orthorhombic V11Ir(001) slab (Immm), 6.2 Å film; r²SCAN+SOC (remark: doubtful: it includes the strain energy of another functional's geometry); γ_surf 3.03 J m-2
Ti5AlPb2 (I4/mcm), (101) surface, 9.3 Å film; HISS (remark: doubtful: it includes the strain energy of another functional's geometry); γ_surf 1.64 J m-2
tetragonal Ti3WCo2(101) slab (P4/mmm), 11.5 Å film; DFT-HSE06 (remark: doubtful: it includes the strain energy of another functional's geometry); γ_surf 2.80 J m-2
tetragonal RbK2OsO4(100) slab (I-4m2), 6.3 Å film; WC (remark: doubtful: it includes the strain energy of another functional's geometry); γ_surf 0.45 J m-2
ZrTaN3 (Pnma), (100) surface, 11.4 Å film; r²SCAN+rVV10+SOC; γ_surf 1.54 J m-2
trigonal Sc3Rh2(0001) slab (P-3m1), 11.0 Å film; r²SCAN+rVV10 (remark: doubtful: it includes the strain energy of another functional's geometry); γ_surf 1.20 J m-2
K2CdSbH (P21/m), (010) surface, 9.6 Å film; rMS-RPBEl (remark: doubtful: it includes the strain energy of another functional's geometry); γ_surf 0.24 J m-2
tetragonal Ta3V2C5(110) slab (I4/mmm), 4.3 Å film; DFT-HSE06 (remark: doubtful: it includes the strain energy of another functional's geometry); γ_surf 1.73 J m-2
monoclinic Ir2PtGe4(001) slab (C2/m), 16.9 Å film; PET-OMat-S (machine-learned potential); γ_surf 1.15 J m-2
tetragonal LaVNiP2(100) slab (I-4m2), 7.6 Å film; DFT-HSE06 (remark: doubtful: it includes the strain energy of another functional's geometry); γ_surf 1.08 J m-2
BaMg2Ag4Zn (R-3m), (11-20) surface, 11.5 Å film; PET-OMAD-S (machine-learned potential); γ_surf 0.69 J m-2
rhombohedral AgCuNiSn(10-10) slab (R-3m), 6.3 Å film; DFT-HSE06 (remark: doubtful: it includes the strain energy of another functional's geometry); γ_surf 1.20 J m-2